| Crystal | Symmetry | Functional | Remark | Result | expt. |
|---|---|---|---|---|---|
| orthorhombic MnFe$_{2}$O$_{4}$ | Imma | HSE06 hybrid DFT | - | maximum local magnetic moment 4.12 Bohr magnetons; spontaneous magnetization 0.77 T | MnFe2O4 (spinel, Fd-3m): ordered moment = 4.6 μB (for Mn, 4.2 K, tetrahedral A site, neutron diffraction), saturation magnetisation = 0.52 T |
| monoclinic Cu$_{7}$Mn$_{2}$O$_{8}$ | C2/m | r2SCAN meta-GGA | - | maximum local magnetic moment 3.00 Bohr magnetons; spontaneous magnetization 0.28 T; magnitude of the spin polarisation of the Fermi-level density of states 98 %; E(lowest non-FM order) − E(FM) -28 meV per magnetic atom | - |
| TlMnCl3 | R-3c | r2SCAN+U | - | maximum local magnetic moment 4.47 Bohr magnetons; spontaneous magnetization 0.00 T; E(lowest non-FM order) − E(FM) -37 meV per magnetic atom | TlMnCl3 (phase not stated): ordered moment = 4.7 μB (for Mn, 77 K) |
| monoclinic Ti$_{6}$O$_{11}$ | Pm | r2SCAN+U | - | maximum local magnetic moment 0.58 Bohr magnetons; spontaneous magnetization 0.05 T; magnitude of the spin polarisation of the Fermi-level density of states 12 %; E(lowest non-FM order) − E(FM) 11 meV per magnetic atom | - |
| cubic Ru$_{4}$Rh$_{3}$Pt$_{9}$ | Pm$\bar{3}$m | r2SCAN meta-GGA | - | maximum local magnetic moment 1.27 Bohr magnetons; spontaneous magnetization 0.00 T; magnitude of the spin polarisation of the Fermi-level density of states 0.0 %; E(lowest non-FM order) − E(FM) -24 meV per magnetic atom | - |
| rhombohedral Ba$_{4}$Cu$_{3}$WO$_{12}$ | R$\bar{3}$m | r2SCAN meta-GGA | - | maximum local magnetic moment 0.95 Bohr magnetons; spontaneous magnetization 0.00 T; E(lowest non-FM order) − E(FM) -18 meV per magnetic atom | - |
| triclinic CuCoO$_{3}$ | P1 | r2SCAN+U | - | maximum local magnetic moment 0.94 Bohr magnetons; spontaneous magnetization 0.26 T; E(lowest non-FM order) − E(FM) -43.8 meV per magnetic atom | - |
| orthorhombic VBr$_{2}$Cl | Fddd | r2SCAN+U | - | maximum local magnetic moment 1.82 Bohr magnetons; spontaneous magnetization 0.00 T; E(lowest non-FM order) − E(FM) -3 meV per magnetic atom | - |
| orthorhombic EuIrGaSn | Cmc2$_{1}$ | DFT-LDA | - | maximum local magnetic moment 6.61 Bohr magnetons; spontaneous magnetization 1.00 T; magnitude of the spin polarisation of the Fermi-level density of states 45 %; E(lowest non-FM order) − E(FM) 7 meV per magnetic atom | - |
| K2MnNb6Cl18 | R-3 | r2SCAN+U | the magnetic order is undecided | maximum local magnetic moment 4.55 Bohr magnetons; spontaneous magnetization 0.09 T; E(lowest non-FM order) − E(FM) 0.0 meV per magnetic atom | - |
| tetragonal KMnTe$_{2}$ | I$\bar{4}$m2 | r2SCAN meta-GGA | - | maximum local magnetic moment 4.15 Bohr magnetons; spontaneous magnetization 0.35 T; magnitude of the spin polarisation of the Fermi-level density of states 100 %; E(lowest non-FM order) − E(FM) 32.3 meV per magnetic atom | - |
| cubic Gd$_{2}$ZnS$_{4}$ | Fd$\bar{3}$m | DFT (PBE) | - | maximum local magnetic moment 6.88 Bohr magnetons; spontaneous magnetization 0.00 T; E(lowest non-FM order) − E(FM) -5 meV per magnetic atom | - |